Computed values

AuRbS₂ in Pmmm / r2SCAN meta-GGA / electron effective mass 0.36 mₑ